Crystal; Space group; Case; Method; Result
Cs2MoF5; P4/mmm; -; PBEsol+DMFT; "largest lasting magnetic moment of any d shell in the paramagnetic regime 2.856 μB; maximum equal-time d-shell moment 2.951 μB"
BaVNiP2; I-4m2; -1% biaxial strain in the (001) plane; PBEsol+DMFT; "largest lasting magnetic moment of any d shell in the paramagnetic regime 0.741 μB; maximum equal-time d-shell moment 1.978 μB; quasiparticle mass enhancement factor m*/mb 1.664"
Ru₇Co; No. 225; -; PBEsol+DMFT; "largest lasting magnetic moment of any d shell in the paramagnetic regime 0.268 μB; maximum equal-time d-shell moment 1.591 μB; quasiparticle mass enhancement factor m*/mb 1.277"
MgLa3Fe; Pm-3m; -; PBEsol+DMFT; "largest lasting magnetic moment of any d shell in the paramagnetic regime 0.277 μB; maximum equal-time d-shell moment 1.746 μB; quasiparticle mass enhancement factor m*/mb 1.111"